ordered Hf₀.₂₅Ti₀.₇₅O₂ [C222] by SevenNet-0 (machine-learned potential) → formation enthalpy -3.20 eV/atom
TaSnTe4 [P2/m] by PBEsol (remark: doubtful: it includes the strain energy of another functional's geometry) → formation enthalpy -0.21 eV/atom
Mg4AlSb [R-3m] by PET-MAD-S 1.6 (machine-learned potential) → formation enthalpy -0.17 eV/atom
ordered Hf₀.₂₅Zr₀.₇₅Al₃ [Amm2] by r2SCAN → formation enthalpy -0.51 eV/atom